DFT results

r2SCAN gives Tl2SrPu3O12 (C2/m) an electron effective mass of 9.70 mₑ.
r2SCAN gives Cs2Pb3F8 (C2/m) an electron effective mass of 0.74 mₑ.
r2SCAN+rVV10 gives KLi2AcBi2 (P-3m1) an electron effective mass of 0.64 mₑ.
r2SCAN gives CaPbBi2O6 (R3) an electron effective mass of 7.50 mₑ.
r2SCAN+U+rVV10 predicts that Na2Mn3Br8 (R-3m) has an electron effective mass of 2.10 mₑ.
r2SCAN+U gives Pb2MnV2O8(OH) (P21/m) an electron effective mass of 4.70 mₑ.
r2SCAN+rVV10 gives LiAgPbBr4 (Imma) an electron effective mass of 0.53 mₑ.
r2SCAN gives MnInTiSe3 (P21/m) an electron effective mass of 2.00 mₑ.
r2SCAN predicts that Pt2Ga2O7 (Fd-3m) has an electron effective mass of 0.96 mₑ.
r2SCAN+rVV10 gives Sr6Bi2PN (P21/c) an electron effective mass of 0.14 mₑ.
r2SCAN gives RbLi3Zn4F12 (Im-3) an electron effective mass of 0.54 mₑ.
r2SCAN+U predicts that Sr2YWO6 (P21/c) has an electron effective mass of 1.00 mₑ.